Computed values

[r2SCAN] monoclinic BaBiO3 (space group C2/m, no. 12), strained +1.8% in shear between [010] and [100]: energy relative to the unstrained cell = 0.587 meV/atom, shear stress = 0.667 GPa
[r2SCAN+SOC] Pd1 Ta4 (space group I4/m, no. 87), at 5 gigapascals: density of states within about 0.2 eV of the Fermi level = 0.835 states/eV per atom